Calculated properties

Compound & Case & Method & Remark & Total in-plane IR intensity per cell (both components added) [km/mol] \\
\hline
Q³ α-cristobalite SiO$_{2}$(101) surface (4.9 SiOH nm⁻²) & band of the O-H stretch of weakly hydrogen-bonded OH bonded to Si (the lower in wavenumber of 2 such; 2 modes per cell) at the reacting site before the step O-H* + HfCl4 → O-HfCl3* + HCl, cell covering 1.6 square nanometres & DFT (PBEsol) & not checked against measurements; rough, from few k-points & 1100 \\